Formula	Case	Functional	Remark	Energy of adsorption of the unreacted species (exothermic taken as negative) [eV]	Energy of reaction ΔEr (reactants and products both separated) [eV]	ΔE_rxn from separated reactants to products still adsorbed on the surface [eV]	Gaseous product desorption energy [eV]
α-cristobalite SiO2(101) slab with 4.9 single Si–OH groups per square nanometer of surface	reaction O-SiMe2(OMe)* + H2O → O-SiMe2(OH)* + MeOH (co-reactant's ligand exchange; following O-H* + SiMe2(OMe)2 → O-SiMe2(OMe)* + MeOH; the grafted Si is bonded to one O of the surface), simulation box cross-sectional area: 1.63 nm2	HSE06-D3(BJ)//r2SCAN+rVV10	not checked against measurements	-0.78	-0.03	-0.85	0.82